HSE06 hybrid DFT gives interstitial W in zinc-blende InSb in F-43m (remark: this charge state isn't settled) a minimum W–Sb interatomic distance in charge state +2 of 2.79 Å and a minimum W–In interatomic distance in charge state +1 of 2.72 Å.